Calculated properties

When perovskite (SrHfO3)_8 containing 1 substitutional Ge at Hf positions (stress-free, space group R-3, pseudocubic axes a ≤ b ≤ c) is calculated with PBEsol on r2SCAN+rVV10 geometries (remark: not checked against measurements; functionals give different space groups), the average Born effective charge of Ge along the a axis is 4.75 e, the mean Born charge of germanium in the b direction is 4.75 e, the mean Ge Born charge Z* parallel to the c axis is 4.75 e, the average Born effective charge of O along the a axis is -2.70 e, the mean Born charge of oxygen in the b direction is -2.70 e and the mean O Born charge Z* parallel to the c axis is -2.70 e.